DFT results

r²SCAN gives a substitutional Hf impurity at the Cu site (Hf_Cu) in CuO3Sr2 (space group #71) (1 in 5) a unit-cell parameter a of 3.519 Å, a b of 3.967 Å, a cell length c of 12.82 Å, a mean dopant–neighbour distance over the 4 closest atoms of 2.022 Å and a ΔV_atom/V_atom of 3.114 %. HSE06 gives a substitutional Fe impurity at the In site (Fe_In) in InLa3O6 (space group #36) (1 in 4) a unit-cell parameter a of 9.436 Å, a b of 11.87 Å, a cell length c of 5.793 Å, a mean dopant–neighbour distance over the 4 closest atoms of 1.897 Å and a ΔV_atom/V_atom of -0.783 %. r²SCAN predicts that Zr3N2S (space group P63/mmc) has a unit-cell parameter a of 3.291 Å and a cell length c of 17.68 Å. r²SCAN predicts that a substitutional Sb impurity at the Sn site (Sb_Sn) (next to 3 Ag and 6 Lu) in AgLuSn (space group #157) (1 in 9) has a unit-cell parameter a of 7.248 Å, a cell length c of 4.451 Å, a mean dopant–neighbour distance over the 9 closest atoms of 3.021 Å and a ΔV_atom/V_atom of -0.061 %. r²SCAN gives a substitutional Sn impurity at the Nb site (Sn_Nb) in MoNb2Ti (space group #225) (1 in 32) a unit-cell parameter a of 6.476 Å, a mean dopant–neighbour distance over the 8 closest atoms of 2.899 Å and a ΔV_atom/V_atom of 0.433 %. GGA-PBEsol predicts that Cu5GaZn2 (space group #139) has a unit-cell parameter a of 3.687 Å, a cell length c of 14.35 Å, a ρ of 8.821 g/cc, an average nearest-neighbor distance of 2.563 Å and an average distance from Zn to its 12 nearest neighbors of 2.590 Å. r²SCAN predicts that a substitutional Ba impurity at the La site (Ba_La) (next to 2 As, 1 Sb and 3 Te) in AsLa6Sb2Te3 (space group #2) (1 in 18) has a unit-cell parameter a of 4.581 Å, a b of 9.217 Å, a cell length c of 10.29 Å, a mean dopant–neighbour distance over the 6 closest atoms of 3.364 Å and a ΔV_atom/V_atom of 1.223 %. r²SCAN gives a substitutional Se impurity at the P site (Se_P) in BrI2PZn3 (space group #6) (1 in 4) a unit-cell parameter a of 6.866 Å, a b of 4.135 Å, a cell length c of 7.203 Å, a mean dopant–neighbour distance over the 4 closest atoms of 2.482 Å and a ΔV_atom/V_atom of 2.286 %. r²SCAN gives a substitutional In impurity at the Ga site (In_Ga) (site 2 of 6) in As5Ga6Sb (space group #156) (1 in 18) a unit-cell parameter a of 4.081 Å, a cell length c of 20.01 Å, a mean dopant–neighbour distance over the 4 closest atoms of 2.616 Å and a ΔV_atom/V_atom of 1.395 %. r²SCAN gives TiTa2AlC2 (space group P63/mmc) a unit-cell parameter a of 3.083 Å and a cell length c of 18.82 Å. r²SCAN predicts that Bi substituting for Al (site 1 of 2) in D022 TaAl3 (space group I4/mmm) (1 in 27) has a unit-cell parameter a of 3.868 Å, a cell length c of 8.553 Å, a mean dopant–neighbour distance over the 12 closest atoms of 2.908 Å and a ΔV_atom/V_atom of 2.286 %. r²SCAN predicts that BCuTi (space group #63) has a unit-cell parameter a of 3.253 Å, a b of 13.24 Å, a cell length c of 3.007 Å, a ρ of 6.269 g/cc, an average nearest-neighbor distance of 2.115 Å and a min. internuclear distance of 1.752 Å. r²SCAN predicts that In3Mg2S8Ti (space group #166) has a unit-cell parameter a of 7.610 Å and a cell length c of 18.37 Å. r²SCAN gives Ag3Cl5 (space group #12) a unit-cell parameter a of 11.22 Å, a b of 6.101 Å, a cell length c of 7.930 Å, a ρ of 4.290 g/cc, an average nearest-neighbor distance of 2.465 Å and a ∠(a, c) of the conventional cell of 134.4 degrees. r²SCAN predicts that a substitutional Y impurity at the La site (Y_La) in CaCo4Ge4La (space group #123) (1 in 4) has a unit-cell parameter a of 3.973 Å, a cell length c of 10.32 Å, a mean dopant–neighbour distance over the 16 closest atoms of 3.195 Å and a ΔV_atom/V_atom of -1.223 %. r²SCAN gives B substituting for N (site 2 of 2) in Ti4AlN3 (space group P63/mmc) (4.17% B) a unit-cell parameter a of 2.989 Å, a cell length c of 23.40 Å, a mean dopant–neighbour distance over the 6 closest atoms of 2.120 Å and a ΔV_atom/V_atom of 0.552 %. r²SCAN predicts that a substitutional Fe impurity at the Bi site (Fe_Bi) in anti-ThCr2Si2-type BiLa2O2 (11.1% Fe) (remark: doubtful: the cells may differ in a second way, such as a distortion that only some of them made, so their differences needn't come from the stated change) has a unit-cell parameter a of 4.105 Å, a cell length c of 14.23 Å, a mean dopant–neighbour distance over the 20 closest atoms of 4.027 Å and a ΔV_atom/V_atom of 1.209 %. r²SCAN gives Pb3SnTe4 (space group #65) a unit-cell parameter a of 9.191 Å, a b of 12.99 Å and a cell length c of 4.591 Å. HSE06 gives BaO3PtSr (space group #12) a unit-cell parameter a of 13.53 Å, a b of 4.004 Å, a cell length c of 7.529 Å, a ρ of 7.932 g/cc, an average nearest-neighbor distance of 2.204 Å and a ∠(a, c) of the conventional cell of 106.1 degrees. r²SCAN gives Mg3Ru (space group #139) a unit-cell parameter a of 4.108 Å, a cell length c of 16.30 Å, a ρ of 4.200 g/cc, an average nearest-neighbor distance of 2.856 Å and a min. internuclear distance of 2.839 Å. HSE06 predicts that MgCd2Zn4Te7 (space group R3m) has a unit-cell parameter a of 4.455 Å and a cell length c of 76.86 Å. r²SCAN gives In4SbSe3 (space group I4/mmm) a unit-cell parameter a of 5.934 Å, a cell length c of 11.73 Å, a ρ of 6.578 g/cc, an average nearest-neighbor distance of 2.918 Å and a min. internuclear distance of 2.883 Å. r²SCAN predicts that a substitutional Pb impurity at the Fe site (Pb_Fe) in tetragonal BFe2 (space group #140) (1 in 16) has a unit-cell parameter a of 5.180 Å, a cell length c of 4.317 Å, a mean dopant–neighbour distance over the 15 closest atoms of 2.649 Å and a ΔV_atom/V_atom of 5.548 %. r²SCAN gives Au substituting for Pt in L12 Pt3Sn (space group Pm-3m) (8.33% Au) a unit-cell parameter a of 4.039 Å, a mean dopant–neighbour distance over the 12 closest atoms of 2.872 Å and a ΔV_atom/V_atom of 1.035 %. r²SCAN predicts that Pb substituting for In (site 4 of 5) in In5GaTe4Se2 (space group P3m1) (1 in 15) has a unit-cell parameter a of 4.298 Å, a cell length c of 21.07 Å, a mean dopant–neighbour distance over the 6 closest atoms of 3.173 Å and a ΔV_atom/V_atom of 0.755 %. r²SCAN predicts that ordered TiP0.5Sb0.5 (space group #194) has a unit-cell parameter a of 3.641 Å and a cell length c of 12.56 Å. r²SCAN predicts that AlFe (space group #74) has a unit-cell parameter a of 3.134 Å, a b of 4.011 Å, a cell length c of 8.094 Å, a ρ of 5.406 g/cc, an average nearest-neighbor distance of 2.475 Å and a min. internuclear distance of 2.397 Å. In experiments on AlFe (Pm-3m), the density is 5.56 g/cm³. r²SCAN predicts that K3Mn2O8 (space group #166) has a unit-cell parameter a of 5.715 Å and a cell length c of 21.17 Å. In the lab, it shows a = 5.772, c = 21.349 Å (hexagonal, Ba3(AsO4)2 type, X-ray diffraction). GGA-PBEsol predicts that Co4Ni2Zn2C (space group P4/mmm) has a unit-cell parameter a of 3.641 Å, a cell length c of 7.120 Å, a ρ of 8.725 g/cc, an average nearest-neighbor distance of 2.140 Å, an average distance between each Ni atom and its closest neighbour of 1.898 Å and an average distance between each Co atom and its closest neighbour of 2.143 Å. r²SCAN predicts that Au4GaGe3La2 (space group #21) has a unit-cell parameter a of 6.274 Å, a b of 6.288 Å and a cell length c of 10.62 Å. r²SCAN predicts that Ag2Al4Cu3Ti (space group #8) has a unit-cell parameter a of 12.95 Å, a b of 4.163 Å and a cell length c of 6.442 Å. HSE06 predicts that Zn2Ti3O8 (space group C2/m) has a unit-cell parameter a of 10.24 Å, a b of 5.988 Å and a cell length c of 5.064 Å.